Formula; Symmetry; Functional; Result
AsSb; #186; r²SCAN+rVV10; "N(E) within ~0.2 eV of EF 0.345 states/eV per atom; mean Fermi velocity ⟨vF⟩ 4.407 10⁵ m/s; structural energy difference relative to the C2/m form 204.1 meV/atom"
RuCoPtAl; F-43m; PET-OMat-S (machine-learned potential); E_f -0.15 eV per atom